According to PBE+D3(BJ), Cd at the Ga position (site 4 of 4) in Ga₂SeS (P3m1) (1 in 16) has a lattice parameter along the a axis of 3.732 Å, a c lattice constant of 15.36 Å, an average of the 4 shortest interatomic distances from the doping site of 2.518 Å and a lattice volume change on a per-atom basis of 0.049 %.

At the DFT-PBE level, NdMn₆Si₃Ge₃ (P3m1) shows a near-Fermi-level density of states (DOS, window half-width ≈ 0.4 eV) of 1.082 states/eV per atom, a spin polarisation of the electronic states near the Fermi level of 49.45 %, a maximum atom-resolved spin moment of 2.769 Bohr magnetons and an energy of mixing ΔE_mix (reference states: NdMn₆Ge₆ and NdMn₆Si₆, both in space group P6/mmm) of 19.34 meV atom⁻¹.